| Crystal | System | Theory | Remark | Thermochemical onset at 0 K [eV] |
|---|---|---|---|---|
| gas-phase dissociative electron attachment e⁻ + AsH2Ph → AsH2⁻ + Ph | - | r2SCAN-D4//ωB97X-D3(BJ) | not checked against measurements | 1.71 |
| gas-phase dissociative ionization e⁻ + Ti(vinyl)(OMe)3 → Ti(vinyl)(OMe)2⁺ (rearranged) + OCH3 + 2 e⁻ | - | B2GP-PLYP-D3(BJ)//ωB97X-D3(BJ) | not checked against measurements | 10.60 |
| gas-phase dissociative electron attachment e⁻ + Si(NH2)(NMe2) → Si(NH2)⁻ + NMe2 | - | CCSD(T)//ωB97X-D3(BJ) | not checked against measurements; a ground state's spin is unsure | 3.76 |
| gas-phase dissociative electron attachment e⁻ + SnMe3(NCO) → SnMe3⁻ + NCO | - | r2SCAN-D4//ωB97X-D3(BJ) | not checked against measurements | 2.51 |
| gas-phase ion-pair formation e⁻ + TiCl3(NEtMe) → TiCl3⁻ + NEtMe⁺ (rearranged) + e⁻ | - | r2SCAN-D4//ωB97X-D3(BJ) | not checked against measurements | 6.71 |
| gas-phase dissociative ionization e⁻ + SnMe2Et → SnMeEt⁺ + CH3 + 2 e⁻ | - | PBE0-D3(BJ)//ωB97X-D3(BJ) | not checked against measurements | 9.09 |
| the gas-phase dissociative electron attachment e⁻ + MgEt(NH2) → MgEt + NH2⁻ | - | CCSD(T)//ωB97X-D3(BJ) | not checked against measurements | 2.91 |
| gas-phase dissociative electron attachment e⁻ + Zn(OEt) → Zn + OEt⁻ | - | CCSD(T)//ωB97X-D3(BJ) | not checked against measurements | -0.36 |
| the gas-phase dissociative electron attachment e⁻ + Al(vinyl)Cl → Al(vinyl)⁻ + Cl | - | PBE0-D3(BJ)//ωB97X-D3(BJ) | not checked against measurements | 3.41 |
| the gas-phase dissociative ionization e⁻ + AlH2(SMe) → AlH2 + SMe⁺ + 2 e⁻ | - | B2GP-PLYP-D3(BJ)//ωB97X-D3(BJ) | not checked against measurements | 12.98 |
| gas-phase dissociative electron attachment e⁻ + PHMe2 → PHMe + CH3⁻ | - | PBE0-D3(BJ)//ωB97X-D3(BJ) | not checked against measurements | 3.07 |
| NbOF + F⁻ channel of DEA to gaseous NbOF<sub>2</sub> | - | CCSD(T)//ωB97X-D3(BJ) | not checked against measurements; some of this molecule's thresholds have a large triples correction | 3.09 |
| gas-phase dissociative ionization e⁻ + Rh(iPr-amd)(CO)2 → Rh(iPr-amd)(CO) + CO⁺ + 2 e⁻ | iPr-amd: N,N'-diisopropylacetamidinato | B2GP-PLYP-D3(BJ)//ωB97X-D3(BJ) | not checked against measurements | 16.45 |
| gas-phase ion-pair formation e⁻ + MoCpF2 → MoF2⁺ + Cp⁻ + e⁻ | - | r2SCAN-D4//ωB97X-D3(BJ) | not checked against measurements; a ground state's spin is unsure | 10.65 |
| the gas-phase dissociative ionization e⁻ + tBuBr → tBu⁺ + Br + 2 e⁻ | parent molecule: tert-butyl bromide | B2GP-PLYP-D3(BJ)//ωB97X-D3(BJ) | this method's mean absolute error is over its lab check's limit | 9.60 |
| the gas-phase dissociative ionization e⁻ + CF3CH2OCF2CHF2 → CHF2CFOCH2CF3 + F⁺ + 2 e⁻ | parent molecule: 1,1,2,2-tetrafluoroethyl 2,2,2-trifluoroethyl ether | PBE0-D3(BJ)//ωB97X-D3(BJ) | - | 22.49 |
| the gas-phase dissociative electron attachment e⁻ + SnCl3(OMe) → SnCl3 + OCH3⁻ | - | r2SCAN-D4//ωB97X-D3(BJ) | not checked against measurements | 1.39 |
| gas-phase ion-pair dissociation e⁻ + GaBr<sub>2</sub> → GaBr⁺ + Br⁻ + e⁻ | - | B2GP-PLYP-D3(BJ)//ωB97X-D3(BJ) | not checked against measurements | 7.87 |
| gas-phase ion-pair formation e⁻ + InMe(OtBu) → In(OtBu)⁺ + CH3⁻ + e⁻ | - | B2GP-PLYP-D3(BJ)//ωB97X-D3(BJ) | not checked against measurements | 8.83 |
| gas-phase dissociative electron attachment e⁻ + AlMe2I → AlMeI⁻ + CH3 | - | B2GP-PLYP-D3(BJ)//ωB97X-D3(BJ) | not checked against measurements | 1.70 |
| the gas-phase ion-pair formation e⁻ + ZrCl4(NCMe) → ZrCl3(NCMe)⁺ + Cl⁻ + e⁻ | NCMe: acetonitrile | ωB97M-V//ωB97X-D3(BJ) | not checked against measurements | 6.97 |
| gas-phase dissociative electron attachment e⁻ + Ru(allyl)(CO) → Ru(allyl)⁻ + CO | - | ωB97M-V//ωB97X-D3(BJ) | not checked against measurements; a ground state's spin is unsure; spin-contaminated; lacks the spin-orbit correction | 1.69 |
| gas-phase ion-pair dissociation e⁻ + InH<sub>3</sub>(CO) → InH<sub>2</sub>(CO)⁺ + H⁻ + e⁻ | - | CCSD(T)//ωB97X-D3(BJ) | not checked against measurements | 8.68 |
| gas-phase ion-pair formation e⁻ + Se(NH2)(NEtMe) → Se(NEtMe)⁺ + NH2⁻ + e⁻ | - | PBE0-D3(BJ)//ωB97X-D3(BJ) | not checked against measurements | 9.23 |
| gas-phase ion-pair formation e⁻ + α-terpinene → C7H9⁻ (SMILES CC1=CC=[C]CC1) + iPr⁺ + e⁻ | parent molecule: 1-isopropyl-4-methyl-1,3-cyclohexadiene | r2SCAN-D4//ωB97X-D3(BJ) | not checked against measurements | 10.50 |
| the gas-phase ion-pair formation e⁻ + TaF5(SMe2) → TaF4(SMe2)⁺ + F⁻ + e⁻ | - | B2GP-PLYP-D3(BJ)//ωB97X-D3(BJ) | not checked against measurements | 9.21 |
| F-atom loss on electron ionization of gaseous Ta(SiH<sub>3</sub>)F<sub>4</sub> (products: Ta(SiH<sub>3</sub>)F<sub>3</sub>⁺ + F + 2 e⁻) | - | ωB97M-V//ωB97X-D3(BJ) | not checked against measurements | 13.21 |
| the gas-phase dissociative electron attachment e⁻ + SnMe(OH)2 → SnMe(OH)⁻ + OH | - | ωB97M-V//ωB97X-D3(BJ) | not checked against measurements | 1.82 |
| gas-phase ion-pair formation e⁻ + HfCl2(OMe) → HfCl2⁻ + OCH3⁺ (rearranged) + e⁻ | - | CCSD(T)//ωB97X-D3(BJ) | not checked against measurements | 11.07 |
| gas-phase dissociative electron attachment e⁻ + RhCp(CO)2 → Rh(CO)2 + Cp⁻ | - | r2SCAN-D4//ωB97X-D3(BJ) | not checked against measurements | 2.04 |
| gas-phase electron-impact dissociative ionization e + SiF<sub>2</sub>(NCO) → SiF<sub>2</sub>⁺ + NCO + 2e | - | B2GP-PLYP-D3(BJ)//ωB97X-D3(BJ) | not checked against measurements | 13.76 |
| gas-phase electron-impact dissociative ionization SiF<sub>3</sub>(OH) + e⁻ → OH⁺ + SiF<sub>3</sub> + 2e⁻ | - | r2SCAN-D4//ωB97X-D3(BJ) | not checked against measurements | 18.69 |